[r²SCAN] amorphous In-Ga oxide (In:Ga = 1:1), O atom (bonded to 3 In and 1 Ga; 3.58 Å from the defect) at interstitial H (charge -1; as H on metal; nearest metals Ga at 1.5 Å, In at 2.0 Å, In at 2.8 Å, Ga at 3.1 Å and In at 3.5 Å) (remark: not checked against measurements; a learned potential made the glass; usually not the lowest form at this charge; without the cell's charged background, about 0.2 eV higher per unit of positive charge; with the core hole its sign may differ): O 1s binding energy shift in the initial-state approximation, relative to the O mean in the pristine film = -0.18 eV, initial-state O 1s core-level binding energy shift relative to the same atom in the defect-free structure = -0.17 eV
[r²SCAN] amorphous In-Zn oxide (In:Zn = 1:2), Zn atom (bonded to 3 O; to 4 O without the defect; 1.91 Å from the defect) at an O vacancy (charge 0; the missing O was bonded to 2 In and 2 Zn; nearest metals In at 1.5 Å, Zn at 1.9 Å, Zn at 2.4 Å, In at 2.5 Å and Zn at 2.9 Å) (remark: not checked against measurements; a learned potential made the glass; includes a lasting rearrangement of the glass; with the core hole its sign may differ): Zn 1s binding energy shift in the initial-state approximation, relative to the Zn mean in the pristine film = 0.79 eV, initial-state Zn 1s core-level binding energy shift relative to the same atom in the defect-free structure = 0.78 eV
[r2SCAN with HSE06 band edges] HfZrO4 (space group P21), interstitial Ag, an ordered alloy (remark: a lower state may be missing; the carriers may be the host's own; the guest may have taken a host atom's site; such peaks were too low in GaN): free-to-bound emission peak (radiative hole capture, initial q = -1) = 2.62 eV
[RPBE] grain boundary diffusion of Cl along the Σ3(112)[1-10] symmetric tilt boundary of fcc Rh (remark: the same calculation in r2SCAN missed its lab check; may depend on the cell's width): activation energy difference relative to bulk diffusion, along the easiest direction = -1.27 eV, effective boundary activation energy with segregation, Qgb + E_seg, minus the bulk activation energy (lowest-Q direction) = -2.30 eV
[r2SCAN molecular dynamics] Si0.5Ge0.5(100)-2×1 passivated with one chlorine atom per dimer atom, one impact of a neutral 50 eV Ar atom, θ = 75°, impact parameters 1.96 Å to Cl at 2.0 Å above the top and 1.78 Å to Cl at 1.9 Å above the top, T = 0 K, depth z positive into the slab from the highest host atom, z < 0 above it (remark: one trajectory, not a mean): slab KE at t = 0.8 fs = 0.00 eV, slab KE at t = 5 fs = 0.00 eV, slab KE at t = 9.2 fs = 0.00 eV, slab KE at t = 13.4 fs = 0.00 eV, slab KE at t = 17.6 fs = 0.00 eV, slab KE at t = 21.7 fs = 0.00 eV
[r2SCAN+rVV10] a shorted capacitor of tetragonal (P4mm) PbZr0.5Ti0.5O3 (001) between Rh(001) electrodes, 16 cation planes thick, ending in (Zr,Ti)O2 below and PbO above, ordered alloy, fcc Rh strained to fit the film, single domain, polarized away from the top interface, at the interface that the polarization points toward (remark: not checked against measurements; the electrode is strained by up to 6.0%; an interface reacted): O(film)–Rh(electrode) contacts per unit interface area = 3.1 per nm², shortest distance from a film oxygen atom to an electrode rhodium atom = 2.09 angstrom, mean contact distance d(O_film–Rh_electrode) = 2.09 angstrom, Zr(film)–Rh(electrode) contacts per unit interface area = 15.7 per nm², shortest distance from a film zirconium atom to an electrode rhodium atom = 2.57 angstrom, mean contact distance d(Zr_film–Rh_electrode) = 3.25 angstrom
[r²SCAN] amorphous ternary oxide containing gallium and zinc in a mole ratio of 5 to 1, Zn atom (bonded to 4 O; to 6 O without the defect; 2.51 Å from the defect) at an O vacancy (charge +2; the missing O was bonded to 2 Ga and 2 Zn; nearest metals Ga at 2.2 Å, Ga at 2.4 Å, Zn at 2.5 Å, Zn at 2.8 Å and Ga at 3.4 Å) (remark: such values missed their lab check; a learned potential made the glass): ⁶⁷Zn C_Q = -29.2 MHz, quadrupolar asymmetry = 0.30
[r2SCAN with semicore states] a-InGaZnO (In:Ga:Zn = 2:1:2), Zn atom (bonded to 4 O at 1.86 to 2.02 Å), quenched structure 6, no defects (remark: such values missed their lab check; a learned potential made the glass): ⁶⁷Zn C_Q = -22.9 MHz
[binary-encounter-Bethe (BEB) theory on G0W0 levels//ωB97X-D3(BJ)] gaseous RuH(CO), name: carbonylhydridoruthenium (remark: not checked against measurements): 50 eV total electron ionisation (EI) cross-section = 10.4 Å², 70 eV total electron ionisation (EI) cross-section = 11.0 Å², 100 eV total electron ionisation (EI) cross-section = 10.7 Å², 200 eV total electron ionisation (EI) cross-section = 8.72 Å², 500 eV total electron ionisation (EI) cross-section = 5.26 Å², 1000 eV total electron ionisation (EI) cross-section = 3.22 Å²
[HSE06-D3(BJ)//r2SCAN+rVV10] bare InP(110) surface, reaction NH3 → NH2* + H* (dissociative adsorption), 1.47 nm² surface cell (remark: r2SCAN+rVV10 missed its lab check on barriers): transition-state energy relative to the adsorbed state = 2.16 eV, transition-state energy relative to the separated reactants = 0.89 eV, reverse reaction barrier = 0.20 eV
[HISS] O vacancy with added NH near the interface of amorphous Al2O3 on ZnO(11-20), 0.5 Å from interface 1 on the amorphous Al2O3 side (remark: one site in one model; a lower structure may be missing; its depth differs with its charge; not checked against measurements): ΔE_rxn for passivation against N2 and H2 molecules at a mid-gap EF of ZnO (negative exothermic) = 1.80 eV, passivation reaction energy (negative if exothermic) from NH3, releasing H2 (Fermi level at mid-gap of ZnO) = 3.03 eV
[PBEsol] monolayer of HfOBr2 isostructural with NbOI2, polar initial guess, then relaxed (remark: the same calculation in r2SCAN+rVV10 missed its lab check; it has no polar well): polar displacement of the metals along the metal-oxygen chain axis = 0.000 angstrom
[r2SCAN+rVV10] single Cu atom adsorbed on Ag(111) at a biaxial strain of −1.5%: nearest Ag neighbor distance at the minimum-energy binding site = 2.52 angstrom, elevation above the unadsorbed surface's outermost atom at the energetically lowest site = 1.88 angstrom, Bader charge at the most stable site = 0.06 e, magnitude of the adatom's Hirshfeld magnetic moment (spin only) at the lowest-energy site = 0.00 Bohr magnetons, hcp versus fcc hollow energy difference, hcp minus fcc = 0.008 eV
[PBEsol] clean Ru(0001) surface, band of the wag of H bonded to Ru and Si (the higher in wavenumber of 2 such; one mode per cell) at the reacting site before the step SiH3* → SiH2* + H* (earlier: SiH4 dissociates at its bond to H), cell area 1.0 nm² (remark: not checked against measurements; other bonds also changed, which the equation doesn't show): infrared intensity per cell for polarization perpendicular to the surface = 0.0 km/mol
[HSE06 ΔSCF on r2SCAN geometries] GaN, Ca_Ga-F_i associate, charge -2, atom: F with 5 Ga at 1.99 to 2.59 Å, 1 Ca at 2.08 Å and 6 N at 2.33 to 2.56 Å, part of the defect (remark: such values missed their lab check, which had only other elements): F 1s core-level binding energy shift relative to substitutional F on the N site in charge state +2 = -4.29 eV
[PBE0-D3(BJ) on r2SCAN+rVV10 geometries] hybrid organosilica glass (SiCOH) with CH2 substituted for one in four bridging oxygens (simulation cell Si32C16O48H32), one H2 molecule, at one cell's bottleneck, in a ring of 8 Si, 2 C and 6 O atoms, centred 2.17 Å from the nearest atom of the undisturbed glass, closest contact H to H 2.06 Å (remark: not checked against measurements; the glass is a bond-switching model): permeation energy barrier ΔE_perm (top of the easiest pathway through the glass, with the free gas as zero) = 0.29 eV, bottleneck energy of the easiest diffusion path through the glass, relative to the most stable site = 0.45 eV
[r²SCAN] wurtzite Zn0.67Mg0.33O with Sr on 16.7% of the cation sites, stress-free, one quasi-random Zn24Mg16Sr8O48 cell (remark: not checked against measurements): unit-cell dimension a = 3.373 angstrom, unit-cell parameter c = 5.262 angstrom
[PBEsol ΔSCF on r2SCAN geometries] CuAu-type InGaAs2, Be_Ga-V_As associate, In and Ga in alternate (001) planes (the real alloy is mostly random), charge +2, atom: Be with 3 As at 2.21 to 2.23 Å, part of the defect (remark: such values missed their lab check, which had only other elements; one k-point can split like atoms by about 0.3 eV): Be 1s core-level binding energy shift relative to substitutional Be on the Ga site in charge state -1 = 0.80 eV
[HISS] near-interface N vacancy complexed with 2 H atoms for Si3N4 on the polar faces of GaN, Si3N4/GaN interface 1, gallium-polar (0001) orientation of the GaN, 1.4 Å into the GaN (remark: one site in one model; its depth differs with its charge; the same calculation in HSE06 missed its lab check): (+1/-1) charge transition level above the VBM of GaN = 3.92 eV
[rev-vdW-DF2//r2SCAN+rVV10] bare NiO(100) surface, reaction Ni* + 2 HCl(g) + CO(g) → Ni vacancy holding 2 H + NiCl2(CO)(g) at a top Ni atom (originally bonded to 5 O), 1.38 nm² surface cell (remark: not checked against measurements; another spin state is close in energy): overall reaction energy per atom removed = -0.68 eV
[r²SCAN] H-occupied O vacancy in amorphous Ga-Zn oxide with Ga:Zn = 1:2, 0 charge state, H–Ga and H–Zn bond lengths 1.60 and 1.82 Å, shortest H···O distance 2.64 Å (remark: a learned potential made the glass): QTAIM charge of H = -0.44 e
[r²SCAN] Al substituting for Mo at the coincidence interface of tetragonal MoSi2(110) with Ta-terminated WC-type TaN(0001), one solute atom per 0.71 nm², matched at 4:9 surface cells, rotated by 0.1°, TaN strained by 2.8% and 2.5% (remark: this method missed its lab check; an idealized interface, with no sites tried inside the TaN; the host has moments that may be an artifact; the conductor would break within itself first): Rice-Wang change in cleavage work per impurity atom (negative when embrittling), impurity left on the MoSi2 side of the cleaved interface = -1.08 eV, areal change in work of separation caused by the solute (negative if embrittling), solute on the MoSi2 fracture surface = -0.24 J/m2
[r2SCAN ΔSCF on r2SCAN+rVV10 geometries] InGaZnO4 (amorphous, 6.9 surface OH per nm²), surface Ga atom (bonded to 3 O, and to N of the adsorbate; 1.1 Å below the adsorbate-free surface's top heavy atom) beside intact adsorbed SiH2(NHtBu)2, 0.43 nm⁻² coverage (remark: its lab check passed, but had no case like this; one small patch, and a learned potential made the glass; the surface is metastable, as it has a lower form; its calibration, in a metal, may not carry over; a bond of the surface opens): Ga 2p3/2 core ionization energy (relative to the vacuum level of the surface with no adsorbate, calibrated using one experimental peak) = 1122.28 eV
[TASK on r2SCAN geometries] Be-substituted AlSb (F-43m, 3.12% Be occupancy on the Al site, 5.4×10²⁰ cm⁻³), neutral dopants in a periodic supercell, lattice constants fixed at the undoped r2SCAN+rVV10 values, without SOC (remark: not checked against measurements): depth of the Fermi level below the VBM (pristine host, same hole density, compensating jellium) = 0.181 eV
[r²SCAN] Sn-substituted InSb (F-43m, 3.12% Sn occupancy on the In site, 4.5×10²⁰ cm⁻³), neutral dopants in a periodic supercell, lattice constants fixed at the undoped r2SCAN+rVV10 values, without SOC (remark: not checked against measurements): Fermi velocity relative to that of the undoped band, corrected for supercell zone folding = 1.01, spectral weight of the band crossing EF after unfolding = 95 %, Sn contribution to the band at the Fermi level = 7.7 %, replaced-atom character of the undoped band at the Fermi surface = 1.7 %
[HSE06-D3(BJ)//r2SCAN+rVV10] NH2/NH-terminated β-Si3N4(0001) (6.0 and 6.0 nm⁻², respectively), etch step (*N)2SiF2 + HBr(g) → (*N)SiBrF2 + *NH (HBr breaking the Si-N back bond; once the site has reacted with 1 HF; the site also has a dative bond to *NH2), 1.50 nm² surface cell (remark: not checked against measurements; other bonds change too): reaction energy from the separated reactants to the product, at the best site found = -0.86 eV
[r2SCAN+rVV10] Mg-doped polar orthorhombic Hf0.25Zr0.75O2 (Pca2₁) with Mg on 6.25% of cation sites and charge-compensating vacancies on 3.12% of O sites, zero stress, single Zr23Hf7Mg2O62 SQS, homogeneous polarization switching via Pbcm, O ions crossing the cation planes: transition-state volume per cation = 33.02 Å³, calculated electronic band gap (at the transition state) = 3.81 eV
[r2SCAN+rVV10] AbC BaC structure of the antiparallel (AP) bilayer with CdCl2 above HfSe2, site order bottom to top, uppercase = anion, coherently strained layers (remark: not checked against measurements): vacuum-aligned VBM at Γ (upper-side vacuum) = -5.916 eV, contribution of layer 1 from the bottom to the valence band maximum = 100 %, contribution of layer 2 from the bottom to the valence band maximum = 0.00 %, conduction band edge at M with respect to the vacuum level above the slab = -4.913 eV, CBM weight on layer 1 from the bottom = 100 %, CBM weight on layer 2 from the bottom = 0.00 %
[HSE06 on r2SCAN geometries] Ge-substituted AlAs (F-43m, 3.12% Ge occupancy on the As site, 6.8×10²⁰ cm⁻³), periodic charge-neutral doping, pristine r2SCAN lattice constants, SOC not included (remark: this method missed its lab check): optical hole mass with EF shifted rigidly in the undoped host bands to give the same hole count = 0.531 mₑ, bare plasma energy for the same number of holes in the rigid bands of the undoped host = 1.33 eV
[r2SCAN ΔSCF on r2SCAN+rVV10 geometries] bare GaAs(110) surface, C atom (bonded to 3 H and Al; C-Al 1.97 Å) of intact adsorbed AlMe2Cl, 0.74 nm⁻² coverage (remark: its lab check passed, but had no case like this): C 1s core ionization energy (relative to the vacuum level of the surface with no adsorbate, calibrated using one experimental peak) = 288.17 eV
[binary-encounter-Bethe (BEB) theory on G0W0 levels//ωB97X-D3(BJ)] gaseous SiHClBr, name: bromochlorosilyl radical (remark: not checked against measurements): ionization rate constant Kiz for Maxwellian electrons at Te = 2 eV = 3.4e-16 m³/s, ionization rate constant Kiz for Maxwellian electrons at Te = 3 eV = 2.8e-15 m³/s, ionization rate constant Kiz for Maxwellian electrons at Te = 5 eV = 1.8e-14 m³/s, ionization rate constant Kiz for Maxwellian electrons at Te = 10 eV = 8.8e-14 m³/s
[rev-vdW-DF2 on r2SCAN+rVV10 geometries] amorphous Si:H at 10 at.% H concentration (cell composition H12Si108), reaction Si-Si + HCl → Si-Cl + H-Si of one molecule with one Si-Si bond, typical single bond, r = 2.29 Å, attacked Si (1 H, 3 Si), leaving Si (4 Si, at 103°, 113° and 123° to the bond) (remark: barely checked against measurements; a learned potential made the glass; some cells of the glass have a lower form; probably about 0.2 eV too low, to judge by coupled cluster on molecules; the attacked bond doesn't fully break): energy of the transition state with respect to the separated reactants (free molecule and glass) = 0.94 eV